When AgAuCuVTe4 in No. 16 is calculated with OFR2, the V/N is 28 Å3/atom.
When InAl4N2P3 in No. 160 ((10-10) plane strained biaxially by +1%) is calculated with r²SCAN, the frequency of the lowest Γ-point optical mode (negative values denote imaginary frequencies) is 61.48 cm^-1.
We ran PBEsol on K2PBr5 in No. 107 and found that its V/N is 33 Å3/atom.
When Ca2Ge2PAs3 in C2 is calculated with r²SCAN, the calculated lowest direct bandgap is 1.511 eV.